Calculated properties

Task: estimate the WC result for AgSc2In (Pmmm).
Answer: electronic DOS in a window of about ±0.2 eV centered on the Fermi energy 0.817 states/eV per atom and Fermi velocity averaged over the Fermi surface 2.757 10⁵ m/s

Task: estimate the r²SCAN result for yttrium lanthanum aluminum silicide (YLaAl2Si2) (No. 164) (using the CaLaAl2Si2 cell parameters).
Answer: electronic DOS in a window of about ±0.2 eV centered on the Fermi energy 0.276 states/eV per atom, direction-averaged ωp 3.006 eV, c-axis Drude plasma frequency 2.553 eV, ρ0λ averaged over transport directions 31.12 10⁻¹⁶ Ω m², bulk resistivity × MFP, basal plane 28.09 10⁻¹⁶ Ω m² and c-axis resistivity–mean free path product 39.67 10⁻¹⁶ Ω m²

Task: estimate the HISS result for Ga5N3As2 (R3m) (on the lattice of Ga5N3P2).
Answer: electronic DOS in a window of about ±0.2 eV centered on the Fermi energy 0.042 states/eV per atom

Q: What does HSE06 give for the La-Zr-Zn compound LaZrZn6 (No. 187)?
A: The electronic DOS in a window of about ±0.2 eV centered on the Fermi energy is 0.415 states/eV per atom.

Task: estimate the HSE06 result for MgScCu4 (F-43m).
Answer: electronic DOS in a window of about ±0.2 eV centered on the Fermi energy 0.421 states/eV per atom, shear modulus (VRH average) 53.53 GPa, E_VRH 135.6 GPa, C11 154.1 GPa, C12 67.88 GPa and C44 61.89 GPa

Task: estimate the HISS result for AlIn4N2Sb3 (No. 160).
Answer: electronic DOS in a window of about ±0.2 eV centered on the Fermi energy 0.126 states/eV per atom

Q: What does r²SCAN give for the Co-Pd-Pt compound Co2PdPt5 (No. 139) (uniaxial strain ε = +2.4% along [001])?
A: The electronic DOS in a window of about ±0.2 eV centered on the Fermi energy is 0.779 states/eV per atom, the spin polarization near the Fermi level is -20.70 %, the maximum atom-resolved spin moment is 2.283 Bohr magnetons and the σ (uniaxial, tension positive) is 4.608 GPa.

Q: What does r²SCAN give for Ba2SrCa (F-43m)?
A: The electronic DOS in a window of about ±0.2 eV centered on the Fermi energy is 1.369 states/eV per atom, the direction-averaged ωp is 1.601 eV and the ρ0λ averaged over transport directions is 55.89 10⁻¹⁶ Ω m².

Q: What does rev-vdW-DF2 give for molybdenum monophosphide (No. 63)?
A: The electronic DOS in a window of about ±0.2 eV centered on the Fermi energy is 0.617 states/eV per atom and the Fermi velocity averaged over the Fermi surface is 5.032 10⁵ m/s.

Q: What does GGA-PBEsol give for Ti4CN2O (No. 10)?
A: The electronic DOS in a window of about ±0.2 eV centered on the Fermi energy is 0.366 states/eV per atom, the shear modulus (VRH average) is 179.8 GPa, the E_VRH is 442.1 GPa, the Poisson's ratio (Hill) is 0.229, the longitudinal acoustic velocity (polycrystalline average) is 9.736 km s⁻¹ and the polycrystalline shear wave velocity is 5.770 km s⁻¹.

Task: estimate the r²SCAN result for cesium technetium fluoride (CsTcF6) (No. 225).
Answer: electronic DOS in a window of about ±0.2 eV centered on the Fermi energy 2.089 states/eV per atom

Q: What does r²SCAN give for the V-Nb compound V3Nb (No. 123)?
A: The electronic DOS in a window of about ±0.2 eV centered on the Fermi energy is 1.725 states/eV per atom, the Fermi velocity averaged over the Fermi surface is 3.515 10⁵ m/s, the direction-averaged ωp is 7.423 eV, the ab-plane unscreened plasma frequency is 7.397 eV, the c-axis Drude plasma frequency is 7.475 eV and the ρ0λ averaged over transport directions is 3.951 10⁻¹⁶ Ω m².